DFT results

crystal & space group & method & ΔE(VB1–VB2) [eV] \\
\hline
Rb$_2$HoGaI$_6$ & R-3, #148 & r2SCAN+rVV10 & 0.64 \\
CaLa$_2$F$_8$ & C2/m, #12 & r2SCAN meta-GGA & 0.08 \\
InGaThBr$_6$ & P-31c, #163 & r2SCAN+rVV10 & 0.00 \\
Rb2HgPdCl6 & I4/mmm & r2SCAN+rVV10 & 0.75 \\
RaTi(AsO4)2 & C2/m & r2SCAN meta-GGA & 0.01 \\
K2NaCo(NO2)6 & Fm-3 & r2SCAN+U & 0.00 \\
SrNiF6 & R-3m & r2SCAN+U & 0.33 \\
CsSrIrCl6 & P312 & r2SCAN+rVV10 & 0.00 \\
Mg$_4$Sb$_2$O$_9$ & P-3c1, #165 & r2SCAN meta-GGA & 0.00 \\
Na$_3$WN$_3$ & Cc, #9 & r2SCAN meta-GGA & 0.00 \\
BaAg2SnS4 & I222 & r2SCAN meta-GGA & 1.69 \\
C16H18S2 & P-1 & r2SCAN+rVV10 & 0.03 \\
C$_5$H$_6$N$_6$ & P2/c, #13 & r2SCAN+rVV10 & 0.00 \\
(N$_2$H$_6$)(HPO$_3$F)$_2$ & C2/c, #15 & r2SCAN+rVV10 & 0.00 \\
BaPdO3 & P63/mmc & r2SCAN meta-GGA & 0.00 \\
CdSbO$_2$Cl & P2$_1$/m, #11 & r2SCAN meta-GGA & 0.72 \\
RaCa2In6O12 & P-6 & r2SCAN meta-GGA & 0.01 \\
C$_{15}$H$_{10}$N$_2$S & P-1, #2 & r2SCAN+rVV10 & 0.03 \\
CsAgPdBr6 & P312 & r2SCAN+rVV10 & 0.00 \\
Rb$_2$LaScS$_4$ & P2/m, #10 & r2SCAN+rVV10 & 0.01 \\
β-zinc molybdenum oxide & - & r2SCAN meta-GGA & 0.07 \\
cuprous phosphate & P-3m1, #164 & r2SCAN meta-GGA & 0.00 \\
CsLiTiF$_6$ & Pbcn, #60 & r2SCAN meta-GGA & 0.00 \\
TlLaTeS & R-3m, #166 & r2SCAN+rVV10 & 0.44 \\